Task: estimate the transition-state theory on optB88-vdW//r²SCAN+rVV10 result for the reaction Si2H6 → SiH2(SiH3)* + H* (opening one of the surface's Si-Si bonds) on H-capped silicon (100)-(2×1) surface, one H on each atom of the dimers (1.18 nm² cell, gas at 10 Pa) (remark: r2SCAN+rVV10 missed its lab check on sticking probabilities; with estimated vibrations).
Answer: base-10 logarithm of the per-site net rate in s⁻¹ at 150 °C, assuming no competing reactions -19.7, base-10 logarithm of the per-site net rate in s⁻¹ at 250 °C, assuming no competing reactions -15.7, base-10 logarithm of the per-site net rate in s⁻¹ at 350 °C, assuming no competing reactions -12.9 and base-10 logarithm of the per-site net rate in s⁻¹ at 450 °C, assuming no competing reactions -10.9

Q: What does r²SCAN+rVV10 with HSE06 band edges give for Cl at the S position (ClS) in 2H-WS2 (space group P6_3/mmc) (remark: this method missed its lab check on levels)?
A: The zero-phonon transition energy for hole capture by the q = 0 defect is 1.14 eV, the reorganisation energy λ for hole capture by a centre of charge 0 is 0.33 eV, the average phonon energy ⟨ħω⟩ for hole trapping at a defect of charge 0 is 24 meV, the S (Huang–Rhys, lower bound) for h⁺ capture at q = 0 is 13.7, the classical barrier for nonradiative hole capture in charge state 0 is 0.50 eV and the luminescence band width at 300 K for capture of a hole by the defect with charge 0 is 0.32 eV.

Q: What does LAK on r²SCAN geometries give for a Ga atom (neighbours O at 1.84, 1.89, 2.03 and 2.13 Å; H at 1.62 Å; nearest metal Zn at 2.83 Å; 1.62 Å from the defect) at an O vacancy holding one H (charge +1; as H on metal; the missing O was bonded to 3 Ga and 1 Zn; nearest metals Ga at 1.8 Å, Ga at 2.2 Å, Ga at 2.3 Å, Zn at 2.3 Å and Ga at 2.9 Å) in In-Ga-Zn oxide (amorphous, 1:3:2 metal atomic ratio) (remark: such values missed their lab check; a learned potential made the glass; the sign means little, as η is near 1)?
A: The quadrupole interaction constant C_Q of the ⁷¹Ga nucleus is 21.3 MHz and the asymmetry parameter of the nuclear quadrupole interaction is 0.92.

Q: What does LAK on r²SCAN geometries give for an O atom (bonded to 3 In and 1 Zn at 2.11 to 2.35 Å) in In-Ga-Zn oxide (amorphous, 5:1:3 metal atomic ratio) (defect-free, quenched sample 1) (remark: such values missed their lab check; a learned potential made the glass)?
A: The C_Q (e²qQ/h) of ¹⁷O is 3.59 MHz.

Task: estimate the HSE06 + Boltzmann transport with a constant relaxation time result for Y3Ni7B2 (space group P6_3/mmc) (r2SCAN structure) (remark: the same calculation in r2SCAN missed its lab check on Hall coefficients for a constant mean free path).
Answer: weak-field ordinary Hall coefficient at 295 K with the magnetic field along the a axis -3.77 ×10⁻¹⁰ m³/C, weak-field ordinary Hall constant at 295 K for a c-axis field (positive if hole-like) -5.23 ×10⁻¹⁰ m³/C and orientationally averaged weak-field ordinary Hall coefficient at 295 K -4.26 ×10⁻¹⁰ m³/C

Task: estimate the scalar-relativistic PBE0 result for an isolated system of one neutral boron atom and one neutral iron atom (lowest electronic state found, relative to the separate atoms) (remark: not checked against measurements).
Answer: interaction energy at a separation of 0.35 Å 756.8 eV, interaction energy at a separation of 0.4 Å 539.6 eV, interaction energy at a separation of 0.45 Å 395.2 eV, interaction energy at a separation of 0.5 Å 292.2 eV, interaction energy at a separation of 0.6 Å 158.9 eV and interaction energy at a separation of 0.7 Å 86.80 eV

Task: estimate the PBEsol result for the polar o-phase of Hf0.5Zr0.5O2 (Pca2₁) ((101) film at -2% biaxial strain, one quasi-random Hf16Zr16O64 cell, single domain, axis 1 the long one and 3 along the polarization as counted from fluorite) (remark: not checked against measurements).
Answer: piezoelectric strain coefficient d33,f of a clamped thin film, normal to the film plane -5.54 pm/V

Q: What does PBEsol (partly with r²SCAN force constants) + T-matrix and Boltzmann transport give for Ta at the C position (TaC) in zinc-blende SiC (charge +3, Ta relaxed off the site, like an interstitial beside a vacancy, no free-carrier scattering, 1e20 defects/cm³) (remark: the same calculation in r2SCAN missed its lab check on dopants that give free carriers; may not be converged in the phonon mesh)?
A: The κ_L (300 K, defect mass perturbation only) is 157 W m-1 K-1.

Task: estimate the r²SCAN-D4//ωB97X-D3(BJ) result for dissociative electron ionisation of an isolated RhClBr2 molecule into RhBr2⁺, atomic chlorine and 2 outgoing electrons (remark: not checked against measurements; a ground state's spin is unsure).
Answer: thermochemical threshold E_th(0 K) 11.78 eV

Q: What does r²SCAN+rVV10 give for (Al_Hf, V_O) defect pair at the 180° domain wall parallel to (100) in the polar orthorhombic Pca2₁ phase of Hf0.5Zr0.5O2 (with the tetragonal pattern reversed and the polar layers in register, cations ordered in planes that alternate along c, charge +1, defect at (0, 0, 0) and (0.25, -0.25, 0.25) of the non-polar parent's cell, 3-fold O site, one defect per 51 Å² of wall) (remark: the defect changes its form as the wall passes)?
A: The shortest bond length of Al at its most favourable position at the domain wall is 1.83 Å, the net Bader charge of Al at its preferred position at the wall is 2.59 e, the shortest bond length of Al in the energetically favored domain is 1.81 Å and the net atomic charge of Al from Bader analysis, preferred domain is 2.59 e.

Q: What does LAK + Boltzmann transport with a constant mean free path give for Mg2Ni3Si Laves phase (r2SCAN structure) (remark: the same calculation in r2SCAN missed its lab check; a component's sign depends on the scattering that is assumed; so anisotropic that a polycrystal's value can lie far from the mean)?
A: The weak-field ordinary Hall coefficient at 295 K with the magnetic field along the a axis is 1.85 ×10⁻¹⁰ m³/C, the weak-field ordinary Hall constant at 295 K for a c-axis field (positive if hole-like) is 6.93 ×10⁻¹⁰ m³/C and the orientationally averaged weak-field ordinary Hall coefficient at 295 K is 3.54 ×10⁻¹⁰ m³/C.

Task: estimate the rev-vdW-DF2//r²SCAN+rVV10 result for the reaction OctSH → C8H17S* + H* (OctSH = 1-octanethiol) on bare W(110) (1.48 nm² cell) (remark: not checked against measurements).
Answer: annealed-surface reaction energy, separated reactants to adsorbed products -3.77 eV